Computed values

La2 O6 Sr1 Zr1 (No. 146) by r2SCAN meta-GGA (remark: without LO-TO splitting) -> highest-frequency Γ mode without LO–TO splitting 622 cm-1
N2 Ti1 Y1 (No. 166) by PET-OMat-S (machine-learned potential) -> lowest zone-center optical phonon frequency (negative if imaginary) 161.6 cm-1
Ca1 Mg1 O6 Pt2 (No. 146) by HSE06 hybrid DFT -> calculated energy band gap 2.50 eV
Bi1 O6 Pb1 Pt1 (No. 149) by DFT (PBEsol) -> lowest zone-center optical phonon frequency (negative if imaginary) 66.56 cm-1